Computed values

compound & case & theory & remark & quadrupole coupling C_Q of ⁶⁷Zn [MHz] & field-gradient asymmetry η \\
\hline
am-InGaZnO₄ & Zn atom (bonded to 4 O; 3.33 Å from the defect) at interstitial H (charge -1; as H on metal; nearest metals Zn at 1.7 Å, Zn at 1.7 Å, In at 2.6 Å, Ga at 3.3 Å and Zn at 3.3 Å) & r²SCAN & such values missed their lab check; a learned potential made the glass; usually not the lowest form at this charge & 17.3 & 0.68 \\